Crystal, Space group, Case, Method, Remark, Result
Co1 Ni2 Si4 Ti2, "P3m1, No. 156", -, HISS, -, average DOS within approximately ±0.4 eV of the Fermi level 0.205 states/eV per atom
Ba2 Ga5 Sn1 Sr3, "P-6m2, No. 187", "point defect In_Sn, on 1 of 4 sublattice sites", r2SCAN+SOC, doubtful, average DOS within approximately ±0.4 eV of the Fermi level 0.353 states/eV per atom
As3 W2, "C2/m, No. 12", -, PBEsol, -, average DOS within approximately ±0.4 eV of the Fermi level 0.394 states/eV per atom
Y6As2Sb3Bi, P-1, "neutral Bi-on-Sb antisite (site 1 of 2), 36-atom cell", OFR2, -, average DOS within approximately ±0.4 eV of the Fermi level 0.136 states/eV per atom
Ti6NO, R-3, "neutral N vacancy, 32-atom cell", r2SCAN, -, average DOS within approximately ±0.4 eV of the Fermi level 0.668 states/eV per atom
As1 Ca1 Ni2 Si1, "I4mm, No. 107", "point defect As_i⁰, 25-atom host supercell", r2SCAN, -, average DOS within approximately ±0.4 eV of the Fermi level 0.436 states/eV per atom
C2 S2 Ti3 Zr1, "P3m1, No. 156", "point defect V_Zr⁰, 32-atom host supercell", HSE06, -, average DOS within approximately ±0.4 eV of the Fermi level 0.252 states/eV per atom
CrPt7, Fm-3m, -, r2SCAN-L, -, average DOS within approximately ±0.4 eV of the Fermi level 1.304 states/eV per atom; spin polarization near the Fermi level 23.90 %; maximum spin magnetic moment on a single atom 3.263 Bohr magnetons